Calculated properties

We ran hybrid DFT (HSE06) on Ge_Cr⁰ in a sheet of Cr2 Ge1 Se6 Si1 (30-atom cell) and found that its net spin moment of the cell is 14 μB and its largest spin moment on one atom is 3.200 μB. We ran SCAN on As1 Ga7 P6 [Cm] and found that its theoretical widest gap near the Fermi level is 1.698 eV and its theoretical gap between filled and empty levels is 1.698 eV. We ran DFT (r2SCAN) on a sheet of 2H-NbS2 [P63/mmc] (1 layer) (remark: doubtful: it includes the strain energy of another functional's geometry) and found that its energy of formation is -1.19 eV per atom. We ran SevenNet-l3i5 (machine-learned potential) on Va_Si⁰ (site 5 of 5) in Ge3 Si5 [P3m1] (32-atom cell, Si-rich) and found that its defect formation energy is 1.85 eV. When the (11-20) surface of Ga2AlAs2Sb [P3m1] (4.2 Å film) is calculated with DFT (PBE), the theoretical smallest direct gap is 1.567 eV. When Al2 Ce2 Ge1 Si1 [Imm2] is calculated with DFT (PBE), the spin polarisation near the Fermi level is 78.42 % and the largest spin moment on one atom is 0.789 μB. We ran DFT-LDA on a film, in (110) orientation, of Se1 Sn1 (about 11 Å thick, with Te for the outermost Se) (remark: doubtful: the k-mesh, or the interpolation on it, may be too coarse) and found that its work function is 4.57 eV. When Na_Li⁰ in Cl8 Li2 Mn1 Na4 [I4/mmm] (30-atom cell) is calculated with DFT (r2SCAN), the net spin moment of the cell is 10 μB and the largest spin moment on one atom is 4.472 μB. Experimentally, SnS2 (P-3m1) has an electron affinity of 4.16 eV (single crystal, 300 K, slight surface contamination, possible band bending, XPS and IPES). We ran PBE+D3 on a two-dimensional structure of 4H-SnS2 [P63mc] (5 layers) (remark: doubtful) and found that its electron affinity is 5.54 eV. We ran GFN1-xTB (tight binding) on C1 Cr1 N3 Ti7 [C2] and found that its bulk modulus is 209 GPa. When F substituting for O (6-fold site) in Sr2HfRuO6 [I4/m] (16.7% F) is calculated with DFT (PBE) (remark: doubtful), the density of states within about 0.4 eV of the Fermi level is 0.281 states/eV per atom and the spin polarisation near the Fermi level is -67.13 %. When AlN (wurtzite, P63mc) is measured, the electron affinity is 1.9 eV (298 K). We ran DFT (PBEsol) on the (10-10) 2H-AlN surface (10.8 Å film) and found that its electron affinity is 3.07 eV. When a neutral Hf vacancy (next to 2 C and 4 N) in Hf4CN3 [Cmmm] (32-atom cell) is calculated with DFT (PBE), the mean outward shift of the defect site's first shell of neighbours is 0.081 Å and the largest shift of a host atom is 0.110 Å. When Ti2Nb2Co3Ru [Fmmm] is calculated with DFT (PBE), the density of states within about 0.4 eV of the Fermi level is 0.886 states/eV per atom, the spin polarisation near the Fermi level is 25.50 % and the largest spin moment on one atom is 1.239 μB. We ran DFT (PBEsol) on the (0 1 0) O4 Ti1 V1 surface [Cmmm] (13.0 Å film) and found that its work function is 5.35 eV. When Al1 Mg1 [R-3m] is calculated with DFT (PBEsol), the lattice constant a is 3.035 Å, the lattice constant c is 14.40 Å, the density is 2.224 g/cm³, the mean distance to the nearest neighbour is 2.972 Å and the shortest distance between two atoms is 2.972 Å.